DFT results

Calculations on MgHfTiRu3 [P3m1] with DFT-r2SCAN yield a mean atomic volume of 15.3 Å^3/atom.
With DFT-r2SCAN, we obtain for Li2CaSn2Te4 [R-3m] a magnetic moment per atom of 0.00 μB per atom.
With DFT-r2SCAN, we obtain for CsTa8Ga2Sb4 [P4/mmm] (remark: the magnetic order is undecided) a max. atomic moment of 0.14 μB, a magnetic polarization J of 0.04 T and an absolute DOS spin polarization at EF of 7 %.
With r2SCAN+rVV10, we obtain for Pa2GeO6 [Cc] a compression modulus of 89 GPa.
Calculations on ScVGe [P4/nmm] with DFT-r2SCAN (remark: the magnetic order is undecided) yield an absolute DOS spin polarization at EF of 36 %.
With DFT-r2SCAN, we obtain for Cd4S7 [R3] a hydrogenic donor ionization energy ED of 79.8 meV, an orbit radius of a donor electron in the hydrogenic model of 7.9 Å and an effective static dielectric constant seen by a point charge of 11.7.
As measured, PbO2 (rutile type, P42/mnm) has a bulk modulus of 175 GPa. Calculations on PbO2 [P-3m1] with r2SCAN+rVV10 yield a compression modulus of 63 GPa.
Calculations on the (10-12) Ni2PtAl2Si surface [P-3m1] with DFT-r2SCAN (remark: on (10−12), nearest to Ni) yield a ΔE‡_diss from H2(g) (r²SCAN) of 0.29 eV, a DFT-r2SCAN transition-state energy for bond cleavage in H2 of 0.29 eV and an EFS(H2 dissociation, adjacent fragments, r²SCAN) of -0.12 eV.
With DFT-r2SCAN, we obtain for Pt2AgAu3 [Amm2] a formation enthalpy of 0.00 eV per atom.
Calculations on the (010) surface of Sc5GeSe5 [C2/m] with DFT-r2SCAN (remark: on (010), N next to Sc, H to Ge and Sc) yield a r2SCAN E_act for NH3_ads dissociation of 1.33 eV, a ΔE‡_diss from NH3(g) (r²SCAN) of 0.22 eV, an EFS(NH3 dissociation, adjacent fragments, r²SCAN) of -0.15 eV and a DFT-r2SCAN transition-state energy for bond cleavage in NH3 of 0.22 eV.
Calculations on CsSc4Fe2Te2 [P4/mmm] with DFT-r2SCAN yield a formation enthalpy of -0.67 eV per atom.
Calculations on NaNiV3O9 [Ama2] with DFT-PBEsol yield a mean atomic volume of 15.2 Å^3/atom.
With r2SCAN+rVV10, we obtain for RbAlTiO4 [P21/m] a formation enthalpy of -3.09 eV per atom.
With DFT-r2SCAN, we obtain for Hf4Ga3 [I-43d] a mean atomic volume of 19.5 Å^3/atom.
Calculations on LiCa3AlAs2Se2 [P21/c] with r2SCAN+rVV10 yield a ρ of 3.69 g/cm3 and a crystal binding energy relative to isolated atoms of 4.24 eV per atom.
Calculations on the (10-17) surface of Rh2ZnTe [R-3m] with DFT-r2SCAN yield an E_vac − EF of 4.64 eV.
Calculations on Cu2ReCl6 [P321] with DFT-HSE06 yield a calculated electronic band gap of 2.40 eV.
Calculations on Mo2Te3 [P2_1/m] with rev-vdW-DF2 yield a calculated electronic band gap of 0.00 eV.
Calculations on Ni2RuRe3O11F [P-1] with DFT-r2SCAN yield a magnetic moment per atom of 0.00 μB per atom.
Calculations on Ir3O8 [R-3] with DFT-r2SCAN yield a compression modulus of 145 GPa.
With DFT-r2SCAN, we obtain for Co3Ni4Ga5 [P-3m1] (remark: the magnetic order is undecided) a magnetic moment per atom of 0.45 μB per atom.
Calculations on ScGeTe3 [P-31m] with DFT-HSE06 yield a calculated electronic band gap of 1.01 eV.
With HSEsol, we obtain for BaAgSb [P63/mmc] a calculated electronic band gap of 0.44 eV.
With DFT-r2SCAN, we obtain for PbCeSi2O8 [I-4m2] a formation enthalpy of -2.58 eV per atom.